First-principles data

With r2SCAN on HSE06 geometries, we obtain for the (Be_Al–Ti_Al) defect complex in wurtzite AlN (charge -1, spin 1/2, about Cs symmetry, nucleus: Al with 4 N at 1.85 to 1.90 Å, 3.22 Å from the atom with the most spin, mean of 2 alike) (remark: the sign means little, as η is near 1) a ²⁷Al quadrupolar coupling constant of -2.25 MHz.
Calculations on the (La_Al–O_i) defect complex in corundum (Al2O3) (charge -1, spin 1/2, about C1 symmetry, nucleus: Al with 7 O at 1.84 to 2.12 Å, 1.85 Å from the atom with the most spin) with PBEsol on HSE06 geometries (remark: this charge is never the stable one) yield a ²⁷Al quadrupolar coupling constant of 3.18 MHz and a net spin within the atom's Voronoi cell of -0.003 electrons.